Crystal & System & Functional & Remark & ⁷¹Ga C_Q [MHz] \\
\hline
underdense amorphous InGaZnO4 of density 5.24 g/cm³ & Ga atom (bonded to 4 O; 3.15 Å from the defect) at interstitial H (charge +1; as a hydroxyl; nearest metals Ga at 2.4 Å, Ga at 2.5 Å, Zn at 2.9 Å, Zn at 3.1 Å and Ga at 3.2 Å) & LAK on r2SCAN geometries & such values missed their lab check; a learned potential made the glass & 9.6 \\